Simulation summary

Pb2 Si3 Sn3 (#156), under biaxial strain of -0.5% in the (10-10) plane by GGA-PBEsol -> volume per atom 29.9 Å3/atom
half-Heusler HfPtGe (#216), +3.6% uniaxial strain parallel to [001] by HSE06 hybrid DFT -> lowest optical phonon frequency at Γ (imaginary shown as negative) 161.2 cm^-1